Formula & Symmetry & Case & Method & Remark & ²⁹Si Fermi contact term [MHz] & Silicon-29 dipolar hyperfine coupling constant (A∥ − A_iso)/2 [MHz] \\
\hline
diamond cubic Si & Fd-3m & interstitial rhenium atom, charge -1, spin 1, about Td symmetry, nucleus: Si with 4 Si at 2.31 to 2.39 Å and 1 Re at 2.46 Å, 2.46 Å from the atom with the most spin, mean of 4 alike & r2SCAN on HSE06 geometries & sensitive to the k-mesh; the isotropic part lacks core polarization & -14.4 & 4.71 \\